First-principles data

Crystal; Space group; Theory; Result
Sr3Ga2Si4; C2/m; r²SCAN; "elastic constant (C44) 38.1 GPa; elastic constant (C55) 34.3 GPa; elastic constant (C66) 48.8 GPa; elastic constant (C15) 2.4 GPa; elastic constant (C25) -5.9 GPa; elastic constant (C35) -8.2 GPa"
FeGa4Al; I4/mcm; r²SCAN; "elastic constant (C11) 157 GPa; elastic constant (C12) 51.0 GPa; elastic constant (C13) 47.8 GPa; elastic constant (C33) 175 GPa; elastic constant (C44) 40.0 GPa; elastic constant (C66) 60.9 GPa"
As2 Sb1 Y1; Pm, no. 6; r2SCAN+rVV10; "elastic constant (C11) 117 GPa; elastic constant (C12) 54.4 GPa; elastic constant (C13) 10.8 GPa; elastic constant (C22) 135 GPa; elastic constant (C23) 14.1 GPa; elastic constant (C33) 142 GPa"
O6 Sr3 W1; P2₁/c, no. 14; r²SCAN; "elastic constant (C44) 57.3 GPa; elastic constant (C55) 49.1 GPa; elastic constant (C66) 61.9 GPa; elastic constant (C15) 2.6 GPa; elastic constant (C25) -16.4 GPa; elastic constant (C35) 18.6 GPa"